Computed values

[HSE06] Rb₄HIBr₂ in #10: volume = 42.3 Å³/atom
[HSE06] CuBaP in #194: volume = 23.6 Å³/atom